three-coordinate oxygen vacancy neighboring scandium in HfO2 at a relative chemical potential Δμ(O) of −2.8 eV
functional: VASP (HSE06 single points, Freysoldt)
E_relax for the first trapped electron: 1.19 eV
optical trap energy of the first electron: 2.94 eV
E_bind: 0.917 eV

ZrO2 with a vacant four-coordinated site next to silicon and strontium under Δμ(O) = −3 eV conditions
functional: VASP (PBEsol, Makov-Payne)
E_relax for the first trapped electron: 0.778 eV
optical trap energy of the first electron: 1.20 eV
effective correlation energy U: -0.273 eV